DFT results

ScPtSn [F-43m], (110) surface, 6.7 Å film by GGA-PBEsol → surface energy 1.42 J/m2
RbTi5Se8 [C2/m], neutral Se vacancy (site 3 of 4), 28-atom cell, from the pure elements by HSE (remark: doubtful: it includes the strain energy of another functional's geometry) → formation energy 2.88 eV